We ran r2SCAN+rVV10 on RbNaBeI4 (P21/m) and found that its mean Bader charge (Rb) is 0.84 e, its mean Bader charge (Na) is 0.88 e, its mean Bader charge (Be) is 1.62 e and its mean Bader charge (I) is -0.84 e. We ran DFT (r2SCAN) on tetragonal Hf2Co5ZnB2 (No. 127) and found that its mean Bader charge (Hf) is 1.66 e, its mean Bader charge (Co) is -0.42 e, its mean Bader charge (Zn) is 0.03 e and its mean Bader charge (B) is -0.63 e. We ran r2SCAN+rVV10 on cubic Fr2LaAgBr6 (No. 225) and found that its mean Bader charge (Fr) is 0.88 e, its mean Bader charge (Ag) is 0.56 e, its mean Bader charge (La) is 1.97 e and its mean Bader charge (Br) is -0.71 e. We ran r2SCAN+rVV10 on WMo2Te4Se2 (P-6m2) and found that its mean Bader charge (W) is 1.21 e, its mean Bader charge (Mo) is 0.65 e, its mean Bader charge (Te) is -0.32 e and its mean Bader charge (Se) is -0.62 e. When alpha-neodymium metaborate is calculated with DFT (r2SCAN), the mean Bader charge (Nd) is 2.34 e, the mean Bader charge (B) is 2.44 e and the mean Bader charge (O) is -1.61 e. When orthorhombic LaNbN2 (No. 62) is calculated with DFT (r2SCAN), the mean Bader charge (La) is 1.62 e, the mean Bader charge (Nb) is 1.82 e and the mean Bader charge (N) is -1.72 e. We ran DFT (r2SCAN) on K3PtIn3O8 (R-3m) and found that its mean Bader charge (K) is 0.84 e, its mean Bader charge (Pt) is 1.51 e, its mean Bader charge (In) is 1.88 e and its mean Bader charge (O) is -1.21 e. When tetragonal Nb5H4 (No. 87) is calculated with DFT (r2SCAN), the mean Bader charge (Nb) is 0.57 e and the mean Bader charge (H) is -0.72 e. We ran DFT (r2SCAN) on tetragonal Ti2Sb (No. 129) and found that its mean Bader charge (Ti) is 0.91 e and its mean Bader charge (Sb) is -1.83 e. When Mg2ZnSi2 (P-1) is calculated with DFT (r2SCAN), the mean Bader charge (Mg) is 1.58 e, the mean Bader charge (Zn) is -0.11 e and the mean Bader charge (Si) is -1.53 e. We ran DFT (r2SCAN) on tetragonal GaMoSbO6 (No. 102) and found that its mean Bader charge (Ga) is 2.05 e, its mean Bader charge (Mo) is 2.38 e, its mean Bader charge (Sb) is 3.05 e and its mean Bader charge (O) is -1.25 e. When MnRh5In4 (P4/mmm) is calculated with DFT (r2SCAN), the mean Bader charge (Mn) is 0.84 e, the mean Bader charge (Rh) is -0.72 e and the mean Bader charge (In) is 0.68 e. We ran DFT (r2SCAN) on rhombohedral GaMo4S8 and found that its mean Bader charge (Ga) is 1.31 e, its mean Bader charge (Mo) is 1.28 e and its mean Bader charge (S) is -0.80 e. We ran DFT (r2SCAN) on β-TiIr (No. 221) and found that its mean Bader charge (Ti) is 1.55 e and its mean Bader charge (Ir) is -1.55 e. We ran DFT (r2SCAN) on rhombohedral BaNiCuZn (No. 160) and found that its mean Bader charge (Ba) is 1.14 e, its mean Bader charge (Ni) is -0.57 e, its mean Bader charge (Cu) is -0.44 e and its mean Bader charge (Zn) is -0.13 e. We ran r2SCAN+rVV10 on Rb2Hg2UBr6 (C2/m) and found that its mean Bader charge (Rb) is 0.86 e, its mean Bader charge (Hg) is -0.01 e, its mean Bader charge (U) is 2.21 e and its mean Bader charge (Br) is -0.65 e. When tetragonal Mn2Rh5SiB2 (No. 127) is calculated with DFT (r2SCAN), the mean Bader charge (Mn) is 0.98 e, the mean Bader charge (Rh) is -0.53 e, the mean Bader charge (Si) is 0.71 e and the mean Bader charge (B) is 0.00 e. When monoclinic CsRb2CeCl6 (No. 14) is calculated with r2SCAN+U, the mean Bader charge (Cs) is 0.88 e, the mean Bader charge (Rb) is 0.88 e, the mean Bader charge (Ce) is 2.10 e and the mean Bader charge (Cl) is -0.79 e. We ran DFT (r2SCAN) on HfTi2Ni2 (P4/mbm) and found that its mean Bader charge (Hf) is 0.68 e, its mean Bader charge (Ti) is 1.23 e and its mean Bader charge (Ni) is -1.57 e. We ran DFT (r2SCAN) on orthorhombic V12WAl3 (No. 47) and found that its mean Bader charge (V) is 0.24 e, its mean Bader charge (W) is -1.72 e and its mean Bader charge (Al) is -0.39 e. We ran DFT (r2SCAN) on La2CoN2 (I4/mmm) and found that its mean Bader charge (La) is 1.65 e, its mean Bader charge (Co) is 0.04 e and its mean Bader charge (N) is -1.67 e. When HfTaCAs (P63mc) is calculated with DFT (r2SCAN), the mean Bader charge (Hf) is 1.79 e, the mean Bader charge (Ta) is 1.64 e, the mean Bader charge (C) is -2.11 e and the mean Bader charge (As) is -1.32 e. When monoclinic Zr2V4Ge3C3 (No. 15) is calculated with DFT (r2SCAN), the mean Bader charge (Zr) is 1.69 e, the mean Bader charge (V) is 1.25 e, the mean Bader charge (Ge) is -0.91 e and the mean Bader charge (C) is -1.89 e. We ran DFT (r2SCAN) on Nb2NiPd (P4/mmm) and found that its mean Bader charge (Nb) is 0.84 e, its mean Bader charge (Ni) is -0.81 e and its mean Bader charge (Pd) is -0.87 e. We ran DFT (r2SCAN) on orthorhombic NaLi2In6 (No. 71) and found that its mean Bader charge (Na) is 0.81 e, its mean Bader charge (Li) is 0.88 e and its mean Bader charge (In) is -0.43 e. We ran DFT (r2SCAN) on tetragonal Sc2IrAu (No. 123) and found that its mean Bader charge (Sc) is 1.65 e, its mean Bader charge (Ir) is -1.85 e and its mean Bader charge (Au) is -1.45 e. We ran DFT (r2SCAN) on Pr2Ni7P4 (Pmn21) and found that its mean Bader charge (Pr) is 1.58 e, its mean Bader charge (Ni) is -0.02 e and its mean Bader charge (P) is -0.76 e. When cubic Cs4NaCd3F12 (No. 229) is calculated with DFT (r2SCAN), the mean Bader charge (Cs) is 0.92 e, the mean Bader charge (Na) is 0.91 e, the mean Bader charge (Cd) is 1.54 e and the mean Bader charge (F) is -0.77 e. We ran r2SCAN+rVV10 on triclinic C6H11N3O6 (No. 2) and found that its mean Bader charge (C) is 0.72 e, its mean Bader charge (H) is 0.27 e, its mean Bader charge (O) is -0.91 e and its mean Bader charge (N) is -0.58 e. We ran DFT (r2SCAN) on Ag4ZnGa5 (C2/m) and found that its mean Bader charge (Ag) is -0.18 e, its mean Bader charge (Zn) is 0.20 e and its mean Bader charge (Ga) is 0.11 e. When orthorhombic Li5NiF8 (No. 65) is calculated with r2SCAN+U, the mean Bader charge (Li) is 0.92 e, the mean Bader charge (Ni) is 1.70 e and the mean Bader charge (F) is -0.79 e. When monoclinic Pd8Al2Te (No. 12) is calculated with DFT (r2SCAN), the mean Bader charge (Pd) is -0.53 e, the mean Bader charge (Al) is 1.97 e and the mean Bader charge (Te) is 0.29 e.